Computed values

| formula | experimental value | functional | aa component of the lattice thermal conductivity tensor at 300 K (BTE with r2SCAN force constants) [W m-1 K-1] | lattice contribution to the thermal conductivity along b at 300 K (Boltzmann transport, r2SCAN meta-GGA) [W m-1 K-1] | r2SCAN BTE lattice thermal conductivity along c at 300 K [W m-1 K-1] | κ-weighted median phonon MFP (r2SCAN, BTE, 300 K) [nm] | Tr(κL)/3 of the isotopically pure material at 300 K (BTE, r2SCAN functional) [W m-1 K-1] | relative weight of four-phonon processes in the scattering of heat-conducting phonons at 300 K (r2SCAN Boltzmann transport) [%] |
|---|---|---|---|---|---|---|---|---|
| chalcopyrite CuGaTe2 | thermal conductivity 0.064 W/(cm K) (chalcopyrite) | r²SCAN | 11.82 | 11.82 | 11.90 | 174.5 | 12.09 | 14.8 |